ordered Hf0.5Zr0.5O2 (Pc, no. 7), hafnium-site silicon complexed with oxygen-site carbon, polar orthorhombic phase, Hf and Zr in alternate (001) planes, charge +1, spin 1/2, on the O site with 2 Hf and 1 Zr at a mean 2.11 Å, about C1 symmetry, nucleus: Hf with 7 O at 2.09 to 2.24 Å, 3.11 Å from the atom with the most spin
functional: DD-PBE0 on HSE06 geometries
spin-up minus spin-down electron count in the atom's Voronoi cell: 0.009 electrons

amorphous phase of In-Ga-Zn-O with 5:1:3 cation stoichiometry, Zn atom (bonded to 4 O; 3.11 Å from the defect) at interstitial H (charge -1; as a hydroxyl; nearest metals Zn at 2.4 Å, Zn at 2.5 Å, In at 2.7 Å, In at 3.0 Å and Zn at 3.1 Å)
functional: HSE06 on r2SCAN geometries
remark: such values missed their lab check; a learned potential made the glass; it may ionize in a larger cell; metals trap two of the electrons, and in HSE06 such forms are almost never as stable as charge +1
zinc-67 quadrupolar coupling C_Q: 15.3 MHz

β-Ga2O3, gallium-site manganese, octahedral Ga site, charge +1, 3 unpaired electrons, no free-carrier scattering, 1e20 defects/cm³
functional: HSE06 (partly with r2SCAN force constants) + T-matrix and Boltzmann transport
remark: the same calculation in r2SCAN missed its lab check on dopants that give free carriers; the defect's scattering is probably a little low; leaves out scattering by the defect's spin or reorientation; the longest shear waves are probably too slow
average phonon-defect relaxation rate 1/τ at 1 THz, force-constant change only: 0.053 ns⁻¹

monoclinic ZrO2 (P21/c), Ta on Zr's site next to a vacancy of O, charge 0, spin 1/2, on the O site with 4 Zr at a mean 2.21 Å, about C1 symmetry, nucleus: Ta with 6 O at 2.03 to 2.22 Å, part of the defect and with the most spin
functional: DD-PBE0 on HSE06 geometries
remark: transition-metal guests' couplings missed their lab check; much of the isotropic part may be the PAW potential's error; the PAW potential made test molecules' isotropic parts too large; the orbital term is left out, and may be large; the isotropic part lacks core polarization
Fermi contact term of the ¹⁸¹Ta hyperfine coupling: -310 MHz